Calculations on IrPt<sub>2</sub>Zn<sub>6</sub> intermetallic in C2/m, #12 with r2SCAN yield an electric field gradient V<sub>zz</sub> at Ir of 15.6 ×10²¹ V/m², a (V<sub>xx</sub> − V<sub>yy</sub>)/V<sub>zz</sub> at the Ir site of 0.26, an abs(C<sub>Q</sub>) for Ir of 308 MHz, a highest Ir NQR frequency of 156 MHz, an electric field gradient V<sub>zz</sub> at Pt of 14.8 ×10²¹ V/m² and a (V<sub>xx</sub> − V<sub>yy</sub>)/V<sub>zz</sub> at the Pt site of 0.26.
With r2SCAN+rVV10 with HSE06 band edges, we obtain for niobium at the tungsten position in tungsten(VI) oxytetrabromide in I4, #79 (in equilibrium with the phases into which the crystal would decompose) (remark: further charges may be stable) a ΔH<sub>f</sub> (E<sub>F</sub> = E<sub>VBM</sub> + E<sub>g</sub>/2) of 1.04 eV.
With r2SCAN, we obtain for interstitial oxygen complexed with the hydrogen interstitial in monoclinic hafnium dioxide a metastable ε(3+/2+) − E<sub>v</sub> of -0.15 eV and a metastable ε(2+/1+) − E<sub>v</sub> of -0.04 eV.
Calculations on Lu2S3 in R-3c with r2SCAN yield a polaron-renormalized hole effective mass of 1.2 m₀.
Calculations on Cl on O's site in Ga4TiO8 in C2/m (site 4i at 0.44 0 0.08, in the growth that favours it most) with r2SCAN with HSE06 band edges (remark: further charges may be stable) yield a defect formation energy ΔH<sub>D</sub>,q (q = 0, E<sub>F</sub> = E<sub>V</sub>) of 0.94 eV.
Calculations on 197Au Mössbauer spectroscopy of silver gold antimonide Ag<sub>6</sub>Au<sub>2</sub>Sb in Immm, #71 with r2SCAN yield a Mössbauer quadrupole splitting of gold of 0.31 mm/s, an electric field gradient V<sub>zz</sub> at Au of 2.86 ×10²¹ V/m² and a (V<sub>xx</sub> − V<sub>yy</sub>)/V<sub>zz</sub> at the Au site of 0.22.
Calculations on SrSnIrO6 in P-31c with r2SCAN yield an electric field gradient V<sub>zz</sub> at Ir of 2.16 ×10²¹ V/m², a (V<sub>xx</sub> − V<sub>yy</sub>)/V<sub>zz</sub> at the Ir site of 0.37, an abs(C<sub>Q</sub>) for Ir of 42.7 MHz and a highest Ir NQR frequency of 21.8 MHz.
With r2SCAN with HSE06 band edges, we obtain for manganese at the holmium position in praseodymium holmium sulfide PrHo<sub>3</sub>S<sub>6</sub> in P2<sub>1</sub>/m, #11 (site 2e at 0.16 0.25 0.59, in the growth that favours it most) a defect formation energy ΔH<sub>D</sub>,q (q = +1, E<sub>F</sub> = E<sub>V</sub>) of 0.35 eV, a defect formation energy ΔH<sub>D</sub>,q (q = 0, E<sub>F</sub> = E<sub>V</sub>) of 0.83 eV and a defect formation energy ΔH<sub>D</sub>,q (q = -1, E<sub>F</sub> = E<sub>V</sub>) of 1.46 eV.
Calculations on holes in barium molybdenum oxide Ba<sub>3</sub>MoO<sub>6</sub> in P2<sub>1</sub>/c, #14 with r2SCAN with spin–orbit coupling (remark: The holes are so heavy that they may hop rather than move in bands, which the calculation assumes) yield a maximum S²σ/τ at 600 K of 15 ×10¹⁰ W/(m K² s).
Calculations on CrAl4 in I4/m with r2SCAN with spin–orbit coupling yield a magnetocrystalline anisotropy energy per unit volume of 0.012 MJ/m³ and an E<sub>MCA</sub> of 0.0054 meV per magnetic atom.
With r2SCAN, we obtain for YSc<sub>3</sub>Ir<sub>4</sub> intermetallic in P4/mmm, #123 an electric field gradient V<sub>zz</sub> at Ir of 7.99 ×10²¹ V/m², a (V<sub>xx</sub> − V<sub>yy</sub>)/V<sub>zz</sub> at the Ir site of 0.60, an abs(C<sub>Q</sub>) for Ir of 158 MHz and a highest Ir NQR frequency of 83.3 MHz.
Calculations on FeSbO2At in P21/m with r2SCAN+rVV10 shifted to the HSE06 gap yield an absorption coefficient at 589 nm from direct transitions of 7.2 per μm.
Calculations on the cesium lanthanum mercury sulfide CsLaHgS<sub>3</sub> in Cmcm, #63 with r2SCAN+rVV10 yield an electric field gradient V<sub>zz</sub> at Hg of -26.8 ×10²¹ V/m², a (V<sub>xx</sub> − V<sub>yy</sub>)/V<sub>zz</sub> at the Hg site of 0.11, an abs(C<sub>Q</sub>) for Hg of 251 MHz and a highest Hg NQR frequency of 126 MHz.
With r2SCAN, we obtain for 193Ir Mössbauer spectroscopy of RhIr<sub>2</sub>Ga<sub>3</sub> intermetallic in P4/mmm, #123 a Mössbauer quadrupole splitting of iridium of -0.17 mm/s, an electric field gradient V<sub>zz</sub> at Ir of -1.08 ×10²¹ V/m² and a (V<sub>xx</sub> − V<sub>yy</sub>)/V<sub>zz</sub> at the Ir site of 0.00.
With r2SCAN, we obtain for Hf3Ir2Ga3 in P-62m an electric field gradient V<sub>zz</sub> at Hf of 27.2 ×10²¹ V/m², an abs(C<sub>Q</sub>) for Hf of 2213 MHz, a highest Hf NQR frequency of 467 MHz, an electric field gradient V<sub>zz</sub> at Ir of 24.1 ×10²¹ V/m² and a (V<sub>xx</sub> − V<sub>yy</sub>)/V<sub>zz</sub> at the Ir site of 0.00.
Calculations on Cu3GeO2(PO4)2 in P21/m (at 300 K) with r2SCAN yield a 90% thermal conductivity accumulation frequency of 195 cm-1.